Compound & Space group & Theory & Remark & ΔH$_f$ [eV per atom] \\
\hline
ZrRh$_2$Ga & No. 225 & r2SCAN & - & -0.9 \\
Ni$_3$Co$_7$ & No. 12 & SOGGA11 & doubtful: it includes the strain energy of another functional's geometry & 0.0 \\
BaV3O8 & P21/m & r2SCAN & doubtful: it includes the strain energy of another functional's geometry & -2.8 \\
ZnGa$_5$ & No. 65 & PBEsol & - & 0.0 \\